We ran vdW-DF on a neutral Na vacancy in NaBiF6 [Fm-3m] (32-atom cell) (remark: doubtful) and found that its total spin magnetic moment of the cell is 0.996 μ_B.
We ran vdW-DF-cx on tetragonal MoW₃O₁₂ [P4, #75] and found that its calculated largest gap near EF is 0.713 eV and its calculated electronic gap between occupied and empty levels is 0.713 eV.
Measurements on bulk Bi2Te3 (R-3m) find a smallest direct gap of 0.18 eV. When a sheet of rhombohedral Bi₂Te₃ [R3̄m, #166] (1 layer) is calculated with DFT (LDA), the calculated minimum direct band gap is 1.257 eV.
We ran MACE-MPA-0 (machine-learned potential) on orthorhombic FeTaP [Pnma, #62] and found that its average volume per atom is 12.7 Å³/atom.